First-principles data

r2SCAN+rVV10 run on tantalum nitride (101̄1) (P6̄2m) on cubic copper(110) finished: work of separation = 2.62 J/m^2, minimum interfacial distance = 1.87 angstrom, contact potential V_c = -0.439 eV
HSE06 with spin–orbit coupling run on Si0.21875Ge0.78125/Si0.75Ge0.25 on Si0.9375Ge0.0625(001) finished: CBO (Si₀.₇₅Ge₀.₂₅ relative to Si₀.₂₁₈₇₅Ge₀.₇₈₁₂₅) = -0.209 eV, VBO (Si₀.₂₁₈₇₅Ge₀.₇₈₁₂₅ relative to Si₀.₇₅Ge₀.₂₅) = 0.555 eV, calculated energy gap of Si₀.₂₁₈₇₅Ge₀.₇₈₁₂₅ = 0.619 eV, calculated energy gap of Si₀.₇₅Ge₀.₂₅ = 0.964 eV